First-principles data

When Pca21 Bi2MoO6(110) on F-43m ZnSe(100), fit 2 is calculated with r2SCAN+rVV10, the work of separation per unit area is 0.636 J/m2, the shortest distance across the interface is 2.09 Å and the interface dipole is -0.905 eV.

We ran r2SCAN+rVV10 on an Ibam Ba2ZnAs2(010)/P42/mnm FeF2(110) junction and found that its work of separation per unit area is 0.764 J/m2, its shortest distance across the interface is 2.60 Å and its interface dipole is -2.34 eV.

When P21/c ZrO2(11-1) on P21/c HfO2(11-1) is calculated with r2SCAN+rVV10, the work of separation per unit area is 2.83 J/m2, the shortest distance across the interface is 2.05 Å and the interface dipole is -0.248 eV.

When a F-43m InP(110)/Fm-3m BaTe(100) junction is calculated with r2SCAN+rVV10, the work of separation per unit area is 0.373 J/m2, the shortest distance across the interface is 3.03 Å and the interface dipole is 0.986 eV.